Calculated properties

formula, system, theory, remark, NQCC C_Q for ¹⁷O [MHz]
"In-Ga-Zn oxide (amorphous, 1:4:1 metal atomic ratio)", "O atom (bonded to 2 In and 2 Ga; to 1 In and 2 Ga without the defect; 2.80 Å from the defect) at an O vacancy holding one H (charge +1; as H on metal; the missing O was bonded to 1 In and 2 Ga; nearest metals Ga at 2.1 Å, In at 2.5 Å, Ga at 2.6 Å, Ga at 3.2 Å and Ga at 3.4 Å)", LAK on r2SCAN geometries, such values missed their lab check; a learned potential made the glass, 2.09
non-crystalline In-Zn oxide of metal composition In:Zn = 2:1, "O atom (bonded to 4 In; 3.46 Å from the defect) (the higher in coupling of 2 such) at an O vacancy (charge 0; the missing O was bonded to 2 In and 1 Zn; nearest metals In at 1.5 Å, In at 1.9 Å, Zn at 2.1 Å, Zn at 3.6 Å and In at 3.6 Å)", HSE06 on r2SCAN geometries, such values missed their lab check; a learned potential made the glass; includes a lasting rearrangement of the glass, -1.14
non-crystalline Ga-Zn oxide of metal composition Ga:Zn = 5:1, "O atom (bonded to 3 Ga at 1.85 to 2.06 Å), defect-free, quenched sample 5", HSE06 on r2SCAN geometries, such values missed their lab check; a learned potential made the glass, 4.99
non-crystalline In-Ga oxide of metal composition In:Ga = 1:5, "O atom (bonded to 3 Ga; 3.70 Å from the defect) at interstitial H (charge -1; as H on metal; nearest metals Ga at 1.5 Å, In at 2.5 Å, Ga at 2.8 Å, Ga at 2.9 Å and Ga at 3.2 Å)", LAK on r2SCAN geometries, such values missed their lab check; a learned potential made the glass; usually not the lowest form at this charge, 5.13
non-crystalline Ga-Zn oxide of metal composition Ga:Zn = 1:2, "O atom (bonded to 2 Ga and 2 Zn at 1.89 to 2.27 Å), defect-free, quenched sample 3", HSE06 on r2SCAN geometries, such values missed their lab check; a learned potential made the glass, -2.80
non-crystalline In-Ga oxide of metal composition In:Ga = 1:2, "O atom (bonded to 3 In and 1 Ga; to 2 In and 2 Ga without the defect; 3.55 Å from the defect) at an O vacancy (charge 0; the missing O was bonded to 3 Ga; nearest metals Ga at 1.6 Å, Ga at 2.0 Å, Ga at 2.1 Å, In at 3.3 Å and Ga at 3.4 Å)", HSE06 on r2SCAN geometries, such values missed their lab check; a learned potential made the glass; includes a lasting rearrangement of the glass, 2.66